First-principles data

At the r2SCAN+U+rVV10 level, MoNbO4 [Cmmm] shows a largest local moment of 1.69 μB, a volume magnetization μ_0M of 0.00 T and an E(lowest non-FM order) − E(FM) of -70 meV per magnetic atom.
At the r²SCAN level, a (10-10) slab of SnPb3Zr5 [P63/mcm] shows a workfunction of 4.30 eV.